DFT results

At the r²SCAN level, lithium diffusion via vacancies in trinickel silicide (Ni3Si) [Pm-3m, No. 221] (substitutional on the Ni site, paired with V_Ni) (remark: not checked against measurements; an upper bound; activation energies built on it missed their lab check) shows a migration barrier (in all three dimensions) of 1.07 eV and a top of the highest hop in which the guest moves (above the lowest guest-vacancy pair) of 0.47 eV.

According to r²SCAN, V_{Si}-mediated Sb_{Si} diffusion in 3C-silicon carbide [F-43m, No. 216] (path: the lowest for long-range travel, charge +1) (remark: not checked against measurements) has a migration barrier of 5.88 eV, a migration volume (positive if pressure raises the barrier) of 11.4 Å³, a slope of the migration barrier with tensile biaxial strain in the (001) plane (minimum over orientations) of -349 meV/%, a slope of the migration barrier with tensile biaxial strain in the (001) plane (maximum over orientations) of 32 meV/%, a slope of the migration barrier with tensile strain under uniaxial stress along [110] (minimum over orientations) of -192 meV/% and a slope of the migration barrier with tensile strain under uniaxial stress along [110] (maximum over orientations) of 48 meV/%.

According to optB86b-vdW on r²SCAN geometries, migration of the lithium interstitial in Ti2AlN [P63/mmc, No. 194] (remark: not checked against measurements; a structure wasn't relaxed in its final electronic state) has a migration barrier (within the (001) plane) of 0.53 eV, a upper bound on the migration barrier (in all three dimensions) of 3.92 eV and a solution energy at the highest saddle (against bulk Li) of 2.42 eV.

At the RPBE on r²SCAN geometries level, cobalt diffusion via vacancies in IrAl [Pm-3m, No. 221] (substitutional on the Al site, paired with V_Al) (remark: not checked against measurements; activation energies built on it missed their lab check) shows a migration barrier (in all three dimensions) of 2.48 eV and a top of the highest hop in which the guest moves (above the lowest guest-vacancy pair) of 2.48 eV.

At the optB86b-vdW on r²SCAN geometries level, silicon diffusion via vacancies in Ni2Al3 [P-3m1, No. 164] (substitutional on the Ni site, paired with V_Ni) (remark: not checked against measurements; the whole cell distorts, so it may depend on the cell's size; an upper bound; activation energies built on it missed their lab check) shows a migration barrier (in all three dimensions) of 2.67 eV and a top of the highest hop in which the guest moves (above the lowest guest-vacancy pair) of 1.46 eV.

According to PBEsol, diffusion of the pair of substitutional S and a vacancy on Si sites along the coincidence interface of C54 TiSi2(001) with N-terminated wurtzite AlN(000-1) (matched at 4:9 surface cells, rotated by 0.1°, AlN strained by 2.5% and 1.9%, with a the shortest axis and c the longest) (remark: the same calculation in r2SCAN missed its lab check; an idealized interface) has a migration barrier (along [110]) of 2.31 eV, a migration barrier (in the plane, perpendicular to [110]) of 2.31 eV, a migration barrier in the easiest direction minus the bulk's of 1.33 eV and a migration barrier in the easiest direction minus the bulk's, plus the segregation energy of -0.75 eV.

At the HSE06 level, Ti migration by the interstitial mechanism in cubic BAs [F-43m] (path: the lowest for long-range travel, charge 0) (remark: not checked against measurements) shows a migration barrier of 2.96 eV, a migration volume (positive if pressure raises the barrier) of 7.2 Å³, a slope of the migration barrier with tensile biaxial strain in the (001) plane (minimum over orientations) of -147 meV/%, a slope of the migration barrier with tensile biaxial strain in the (001) plane (maximum over orientations) of -65 meV/%, a slope of the migration barrier with tensile strain under uniaxial stress along [110] (minimum over orientations) of -186 meV/% and a slope of the migration barrier with tensile strain under uniaxial stress along [110] (maximum over orientations) of 69 meV/%.

At the RPBE on r²SCAN geometries level, migration of the nickel interstitial in molybdenum phosphide (MoP) [P-6m2, No. 187] (remark: not checked against measurements) shows a migration barrier (along [001]) of 1.91 eV, a upper bound on the migration barrier (in all three dimensions) of 3.15 eV and a solution energy at the highest saddle (against bulk Ni) of 4.03 eV.

At the PBEsol level, diffusion of the pair of substitutional Sn and a vacancy on Si sites along the coincidence interface of tetragonal MoSi2(110) with Ti-terminated TiN(111) (surface cell ratio 4:9, misorientation 0.1°, ε1 = 0.9% and ε2 = 0.6% in TiN) (remark: the same calculation in r2SCAN missed its lab check; an idealized interface) shows a migration barrier (along [-111]) of 2.61 eV, a migration barrier (in the plane, perpendicular to [-111]) of 2.61 eV and a migration barrier in the easiest direction minus the bulk's of 1.74 eV.

At the r²SCAN level, V_{Ca}-mediated Zn_{Ca} diffusion in alpha-calcium fluoride (path: the lowest for long-range travel, charge -2) (remark: not checked against measurements) shows a migration barrier of 1.77 eV.

At the RPBE on r²SCAN geometries level, niobium diffusion via vacancies in tantalum diboride (TaB2) [P6/mmm, No. 191] (substitutional on the Ta site, paired with V_Ta) (remark: not checked against measurements; activation energies built on it missed their lab check) shows a migration barrier (within the (001) plane) of 5.93 eV, a upper bound on the migration barrier (in all three dimensions) of 7.90 eV and a top of the highest hop in which the guest moves (above the lowest guest-vacancy pair) of 5.75 eV.

According to RPBE on r²SCAN geometries, titanium diffusion via vacancies in ruthenium monosilicide (RuSi) [Pm-3m, No. 221] (substitutional on the Si site, paired with V_Si) (remark: not checked against measurements; activation energies built on it missed their lab check) has a migration barrier (in all three dimensions) of 3.60 eV and a top of the highest hop in which the guest moves (above the lowest guest-vacancy pair) of 3.60 eV.

According to r²SCAN, diffusion of the pair of substitutional As and a vacancy on Si sites in bulk C54 TiSi2 (remark: this method missed its lab check) has a migration barrier of 0.70 eV.

At the RPBE on r²SCAN geometries level, hafnium diffusion via vacancies in Ru2Al3 [I4/mmm, No. 139] (from substitutional Hf on the Ru sublattice plus an Ru vacancy, the most stable pair having Hf on an Al site) (remark: not checked against measurements; an upper bound; activation energies built on it missed their lab check) shows a migration barrier (within the (001) plane) of 2.88 eV, a upper bound on the migration barrier (in all three dimensions) of 6.30 eV and a top of the highest hop in which the guest moves (above the lowest guest-vacancy pair) of 1.61 eV.

According to HSE06, migration of the iron interstitial in hafnon (hafnium silicate) (path: the lowest for long-range travel along one line, charge +3) (remark: not checked against measurements) has a migration barrier of 0.38 eV and a migration volume (positive if pressure raises the barrier) of 1.0 Å³.

According to RPBE, diffusion of the pair of substitutional Zn and a vacancy on Ru sites along the Σ5 (310)[001] symmetric tilt grain boundary in CsCl-type RuAl (remark: not checked against measurements) has a migration barrier (along [001]) of 1.60 eV.